Computed values

GaInP2/Ge (cation-first stacking, Ga–Sn pairs, ε_Ge = +1%) by VASP (LAK) (remark: positive if it keeps its carrier in the second material) → valence band offset 1.38 eV, conduction band offset (CBO) -0.114 eV
Al2In2AsSb3 on Ga3InSb4 at −2.5% strain, cation first by HSE06 with PBE spin-orbit shift and PBE potential alignment (remark: positive if it keeps its carrier in the second material) → valence band offset 0.340 eV, conduction band offset (CBO) 0.0387 eV
layer of InAs on +0%-strained In2PAs, starting with the cation plane by our DFT code (r2SCAN) (remark: positive if it keeps its carrier in the second material) → valence band offset -0.196 eV, conduction band offset (CBO) -0.272 eV
ZnTe on GaInAsSb at +0.25% strain, cation first by our DFT code (r2SCAN) (remark: positive if it keeps its carrier in the second material) → valence band offset 0.677 eV, conduction band offset (CBO) 1.11 eV
AlSb on In2PAs at +0.9% strain, cation first by HSE06 with PBE spin-orbit shift and PBE potential alignment (remark: positive if it keeps its carrier in the second material) → valence band offset -0.425 eV, conduction band offset (CBO) 1.05 eV
layer of AlP on +0%-strained Ga3InAs4, starting with the cation plane by our DFT code (LDA) (remark: positive if it keeps its carrier in the second material) → valence band offset 0.604 eV, conduction band offset (CBO) 0.520 eV
AlGaP2 with its anion plane in contact with +1% strained silicon by VASP (PBE) (remark: positive if it keeps its carrier in the second material) → valence band offset 0.289 eV, conduction band offset (CBO) 0.827 eV
layer of MgCdSe2 on +1%-strained In4PAs3, starting with the cation plane by our DFT code (PBE) (remark: positive if it keeps its carrier in the second material) → valence band offset 1.28 eV
layer of MgZn3Se3Te on +0%-strained Ga2In2PAs3, starting with the cation plane by our DFT code (PBE) (remark: positive if it keeps its carrier in the second material) → valence band offset 0.982 eV, conduction band offset (CBO) 0.0931 eV
layer of GaInPSb on −1.2%-strained InAs, starting with the cation plane by our DFT code (r2SCAN) (remark: positive if it keeps its carrier in the second material) → valence band offset -0.306 eV, conduction band offset (CBO) 0.305 eV
layer of Ga3InSb4 on +0%-strained GaSb, starting with the cation plane by our DFT code (PBE) (remark: positive if it keeps its carrier in the second material) → valence band offset -0.0930 eV, conduction band offset (CBO) -0.128 eV
MgSe on In2PAs at +0.5% strain, cation first by HSE06 with PBE spin-orbit shift and PBE potential alignment (remark: positive if it keeps its carrier in the second material) → valence band offset 1.90 eV, conduction band offset (CBO) 0.777 eV